{"formula": "Zr-Pd-Ga compound Zr2PdGa", "sg": "P4/mmm", "xc": "DFT-LDA", "density of states within about 0.2 eV of the Fermi level [states/eV per atom]": 0.647}